{"compound": "Mg-Pt-Zn-Sn compound MgPt2ZnSn2", "space_group": "P-4m2, tetragonal", "method": "PBEsol", "ρ_calc [g/cm3]": 9.95, "electronic density of states at the Fermi level N(E_F) [per eV per atom]": 0.39}
{"compound": "Ta2TcSbS6", "space_group": "C2/m, monoclinic", "system": "spin polarisation off", "method": "optB86b-vdW", "average volume per atom [Å3/atom]": 20.1}
{"compound": "ICl (iodine(I) chloride)", "space_group": "Cmcm, orthorhombic", "method": "r2SCAN+rVV10", "formation energy [eV/atom]": -0.23, "observed": "ICl (P21/c): formation enthalpy -8.4 kcal/mol (298 K)"}
{"compound": "NaMgAs (sodium magnesium arsenide)", "space_group": "P4/nmm, tetragonal", "method": "HSE06", "total magnetic moment per atom [μB/atom]": 0.00}
{"compound": "La5ThIn2", "space_group": "P4/mmm", "method": "r2SCAN+rVV10", "average volume per atom [Å3/atom]": 31.6}
{"compound": "CaLa4ON4", "space_group": "R3m, rhombohedral", "method": "r2SCAN+rVV10", "total magnetic moment per atom [μB/atom]": 0.00}
{"compound": "ordered IrGe0.5Si0.5", "space_group": "Pmc2_1, orthorhombic", "method": "linear response in r2SCAN", "λ_e-ph": 2.03}
{"compound": "RbAu3Se2 (rubidium gold selenide)", "space_group": "P-3m1, trigonal", "method": "r2SCAN+rVV10", "electron effective mass for density of states calculations [m0]": 0.57, "lightest principal electron mass [m0]": 0.34, "heaviest principal electron mass [m0]": 0.47, "splitting between the lowest and next conduction bands at the conduction band minimum [eV]": 1.56, "valence-band DOS effective mass [m0]": 0.93, "effective hole mass m_h* along the direction of smallest mass [m0]": 0.39}
{"compound": "LiNiO2 (lithium nickel dioxide)", "space_group": "P2_1/c, monoclinic", "method": "r2SCAN", "remark": "the magnetic order is undecided", "maximum on-site magnetic moment [Bohr magnetons]": 0.84, "J_s [T]": 0.00, "lowest energy among non-FM spin configurations, referenced to FM [meV per magnetic atom]": 0.0}
{"compound": "LiAu2Al2", "space_group": "P-3m1", "method": "r2SCAN", "formation energy [eV/atom]": -0.55}
{"compound": "Ca2HfTiO6 (calcium hafnium titanium oxide)", "space_group": "R3, rhombohedral", "system": "spin polarisation off", "method": "r2SCAN", "ρ_calc [g/cm3]": 5.50, "crystal binding energy relative to isolated atoms [eV/atom]": 6.75}
{"compound": "Rb2PtH3At3", "space_group": "P31m, trigonal", "method": "HSE06", "theoretical direct gap E_g^dir [eV]": 3.85}